* Cs2Fe4Sb3P [Amm2]: TM (remark: doubtful: it includes the strain energy of another functional's geometry) alloy formation enthalpy from the I4/mmm parent compounds CsFe2P2 and CsFe2Sb2 77.11 meV per atom